Simulation summary

| Crystal | Symmetry | Functional | Remark | Result |
|---|---|---|---|---|
| GaSnAsO6 | P-31c | r2SCAN | - | Bader volume averaged over Ga sites 6.6 Å3; Bader volume averaged over Sn sites 10.1 Å3; Bader volume averaged over As sites 5.7 Å3; Bader volume averaged over O sites 11.5 Å3 |
| triclinic ZnCN3H6I3 | P1 | r2SCAN+rVV10 | - | heat of formation -0.44 eV per atom |
| trigonal CSScZr | P-3m1 | r2SCAN | - | unsigned quadrupole coupling constant (QCC) of Zr 0.817 MHz; max. NQR freq. (Zr) 0.245 MHz; Vzz(S) 2.11 ×10²¹ V/m²; EFG asymmetry parameter η at the S site 0.00; unsigned quadrupole coupling constant (QCC) of S 3.54 MHz; max. NQR freq. (S) 1.77 MHz |
| hexagonal Y3Ir2PtSn3 intermetallic | P-62m | r2SCAN | - | tin 5s occupation number per atom 1.3; band center ε_5s − EF of occupied Sn states -7.99 eV; tin 5p occupation number per atom 2.8; band center ε_5p − EF of occupied Sn states -3.17 eV |
| Zr2CuAl3 | P63/mmc | r2SCAN | - | first-neighbor distance r(Cu–Al) 2.59 angstrom; smallest zirconium–zirconium separation d_min 3.00 angstrom |
| cubic Li15Si4 (lithium silicide) | I-43d | r2SCAN | metallic, and in good metals electrons carry most of the heat | ratio of bulk to shear moduli (K/G) 1.42; longitudinal sound velocity 7.00 km/s; transverse acoustic velocity 4.22 km/s; vm 4.67 km/s; θD 554 K; amorphous limit of the lattice thermal conductivity 1.4 W m⁻¹ K⁻¹ |
| orthorhombic PtAg6Au5 intermetallic | Immm | r2SCAN | - | ρλ product along the least favorable axis 13.2 ×10⁻¹⁶ Ω m² |
| triclinic C16H14N2O10 | P-1 | r2SCAN+rVV10 | - | electron DOS mass mde 8.0 m_0; effective density of states for electrons at T = 300 K 5.7e+20 cm^-3; energy separation between the two lowest conduction bands 0.91 eV; effective mass of a hole (m*h) 44 m_0; hole density-of-states effective mass 18 m_0; valence band effective density of states Nv at 300 K 2e+21 cm^-3 |
| triclinic C18H20N4 | P-1 | r2SCAN+rVV10 | - | me* at 16° from a 1.3 m_0; electron effective mass along an axis tilted 9 degrees from [10−1] 5.2 m_0; electron effective mass at 6° from the normal to the ac plane 7.0 m_0 |
| orthorhombic Rh5IrAl6 intermetallic | Cmmm | r2SCAN | - | stiffness coefficient c11 381 GPa; stiffness coefficient c12 130 GPa; stiffness coefficient c13 152 GPa; stiffness coefficient c22 381 GPa; stiffness coefficient c23 152 GPa; stiffness coefficient c33 357 GPa |
| monoclinic CaIrVO6 (calcium iridium vanadium oxide) | C2/c | r2SCAN | - | magnitude of ms(Ir) with SOC 0.68 μB |
| tetragonal BiF4 (bismuth fluoride) | I41/amd | r2SCAN | - | interband ε2 at 0.5 eV 14; interband ε2 at 0.75 eV 8.1; interband ε2 at 1 eV 3.2; interband ε2 at 1.25 eV 0.54; interband ε2 at 1.5 eV 0.12; interband ε2 at 2 eV 0.02 |
| trigonal RbYMo2O8 (rubidium yttrium molybdenum oxide) | P-3m1 | r2SCAN | - | average electron effective mass 1.70 m_0 |
| monoclinic O13P2Te4 | P21/c | r2SCAN+rVV10 | - | slope of Eg versus pressure 60.8 meV/GPa; theoretical change in band gap per unit volumetric strain -3.06 eV; theoretical logarithmic volume derivative of the minimum direct bandgap -3.06 eV; bulk modulus of elasticity 50.3 GPa |
| hexagonal BaZn3F9 (barium zinc fluoride) | P6/mmm | HSE06 | - | theoretical bandgap 0.00 eV |
| monoclinic ScTa3Mn8 intermetallic | Cm | r2SCAN | - | theoretical bandgap 0.00 eV |
| Ba5SiAt4 | I4/m | r2SCAN+rVV10 | - | partial DOS of Ba 5d states at EF per eV and Ba atom 0.87; partial DOS of Si 3p states at EF per eV and Si atom 0.12; partial DOS of At 6p states at EF per eV and At atom 0.038 |
| Mg4RhPt3 | I4/mmm | r2SCAN | - | total DOS at the Fermi energy calculated with SOC 0.16 per eV per atom; binding energy per atom relative to free atoms (SOC included) 4.24 eV per atom |
| tetragonal MgCo4B4 (magnesium cobalt boride) | P42/nmc | r2SCAN | - | net magnetization 0.00 μ_B/atom |
| Sr4Te3S | P2/c | r2SCAN+rVV10 | - | ratio of bulk to shear moduli (K/G) 1.56; longitudinal sound velocity 4.01 km/s; transverse acoustic velocity 2.36 km/s; vm 2.61 km/s; θD 239 K; amorphous limit of the lattice thermal conductivity 0.46 W m⁻¹ K⁻¹ |
| MgHf4Pd15 | P4/mmm | r2SCAN | - | average interband contribution to Im(ε) in the 800–2500 nm range 12 |
| triclinic CuPdO3 (copper palladium oxide) | P-1 | r2SCAN | - | net magnetization 0.00 μ_B/atom |
| orthorhombic Al10Ge2O19 | Cmc21 | r2SCAN | - | effective electron mass in the c direction 0.54 m_0; electron effective mass along [100] 0.55 m_0; electron effective mass along the b axis 2.1 m_0 |
| collinsite (Ca2Mg(PO4)2·2H2O) | - | r2SCAN shifted to the HSE06 gap | - | photon energy hν at the 1 per micron onset of direct absorption 8.22 eV; theoretical optical absorption onset relative to Eg 0.74 eV; photon energy hν at the 10 per micron onset of direct absorption 8.90 eV; 589 nm absorption coefficient due to k-conserving transitions 0.00 per μm; limiting efficiency of a 0.5-micrometre-thick solar cell based on the direct absorption spectrum 0.0 % |